DFT results

Task: estimate the PBEsol result for TaWN in P4/nmm, No. 129.
Answer: wavenumber of the lowest-lying optical phonon at the Brillouin zone centre (negative if imaginary) 111.0 cm-1

Q: What does rVV10 give for TiSnPtSe$_6$ in P312, No. 149?
A: The wavenumber of the lowest-lying optical phonon at the Brillouin zone centre (negative if imaginary) is -65.69 cm-1.

Task: estimate the r2SCAN result for MnIr3Al2 in P-3m1.
Answer: wavenumber of the lowest-lying optical phonon at the Brillouin zone centre (negative if imaginary) 138.6 cm-1

Q: What does PBEsol give for scheelite lutetium niobate in I4$_1$/a, No. 88?
A: The wavenumber of the lowest-lying optical phonon at the Brillouin zone centre (negative if imaginary) is 99.85 cm-1.

Task: estimate the PET-MAD-S 1.6 (machine-learned potential) result for Fr$_2$BiF$_6$ in P$\bar{3}$m1, No. 164.
Answer: wavenumber of the lowest-lying optical phonon at the Brillouin zone centre (negative if imaginary) 68.06 cm-1

Q: What does MACE-MPA-0 (machine-learned potential) give for Co$_2$Hf$_3$Si$_4$ in C2/m, No. 12?
A: The wavenumber of the lowest-lying optical phonon at the Brillouin zone centre (negative if imaginary) is 81.23 cm-1.

Task: estimate the PBEsol result for Mg$_2$AuSn in P4/mmm, No. 123.
Answer: wavenumber of the lowest-lying optical phonon at the Brillouin zone centre (negative if imaginary) 48.10 cm-1

Q: What does PET-OMat-S (machine-learned potential) give for SrCaNi3 in P3m1?
A: The wavenumber of the lowest-lying optical phonon at the Brillouin zone centre (negative if imaginary) is 64.14 cm-1.

Task: estimate the PET-MAD-S 1.6 (machine-learned potential) result for TiTa2Mo in Immm.
Answer: wavenumber of the lowest-lying optical phonon at the Brillouin zone centre (negative if imaginary) 119.0 cm-1

Task: estimate the LDA result for SnGeSSe in P2$_1$/m, No. 11.
Answer: wavenumber of the lowest-lying optical phonon at the Brillouin zone centre (negative if imaginary) 36.71 cm-1

Q: What does PET-OMAD-S (machine-learned potential) give for CsScS$_2$ in P6$_3$/mmc, No. 194?
A: The wavenumber of the lowest-lying optical phonon at the Brillouin zone centre (negative if imaginary) is 48.14 cm-1.

Task: estimate the SevenNet-0 (machine-learned potential) result for Ni$_5$Ga$_2$Si in I4/mmm, No. 139.
Answer: wavenumber of the lowest-lying optical phonon at the Brillouin zone centre (negative if imaginary) 98.74 cm-1